hexagonal Mo3NbHf2N6 (#189)
functional: r2SCAN+SOC
remark: doubtful: it includes the strain energy of another functional's geometry
formation energy referenced to the P-6m2 phases of NbMoN2 and HfMoN2: -19.05 meV/atom